DFT results

Formula  Space group  Case  Method  Remark  Surface formation energy [J m-2]
SrPd6Ga4  P-6m2  (0001)-oriented surface  DFT-r2SCAN  -  1.3
LaPdIn  P-62m  (20-21)-oriented surface  DFT-r2SCAN  -  1.0
ordered Cd0.75Zn0.25Se  P-43m  (100)-oriented surface  r2SCAN+rVV10  -  0.6
BiTeBr  P3m1  (0001)-oriented surface  r2SCAN+rVV10  -  0.1
Mg2Hg2CdSe5  I-4m2  (101) surface  r2SCAN+rVV10  -  0.5
Cu2CdGeTe2Se2  C2  (31-1)-oriented surface  DFT-r2SCAN  may be polar  0.4
orthorhombic ZnSb  Pbca  (010)-oriented surface  DFT-r2SCAN  -  0.4
Ta3C2  P-3m1  (01-17)-oriented surface  DFT-r2SCAN  -  2.3
ordered InAs0.5P0.5  P-4m2  (111)-oriented surface  r2SCAN+rVV10  -  0.9
Zr3SnN2  P63/mmc  (0001)-oriented surface  DFT-r2SCAN  -  1.9
ScSnH  P-6m2  (10-11)-oriented surface  DFT-r2SCAN  -  1.1
MgB2C2  Ibam  (103) surface  DFT-r2SCAN  -  1.3
InHf6N3  P21/m  (30-1)-oriented surface  DFT-r2SCAN  -  1.5
Ta2Si  I4/mcm  (112)-oriented surface  DFT-r2SCAN  -  2.7
Zr9O2N4  C2/m  (310) surface  DFT-PBEsol  -  1.6
YPdSi  Pmmn  (031) surface  DFT-r2SCAN  -  1.4
alpha-BiNbO4  -  (100)-oriented surface  r2SCAN+rVV10  -  1.0
Pd8Au2Al  C2/m  (51-1) surface  DFT-r2SCAN  -  1.4
ordered In0.5GaAl0.5O3  P-1  (100)-oriented surface  DFT-r2SCAN  -  0.6
Yb3AlO  Pm-3m  (110) surface  DFT-r2SCAN  -  1.0
Pd6CuSn2  P42/mnm  (001)-oriented surface  DFT-r2SCAN  -  1.4
Ti5AgSn3  P63/mcm  (10-11) surface  r2SCAN+rVV10  -  1.7
Zn8AlSi7Sb16  I-4  (121)-oriented surface  DFT-r2SCAN  -  0.7
SrLa4Si3O13  P-3  (10-10)-oriented surface  DFT-r2SCAN  -  1.4